Simulation summary

LiPtSe (space group F-43m) by r2SCAN+rVV10 -> enthalpy of formation -0.49 eV atom⁻¹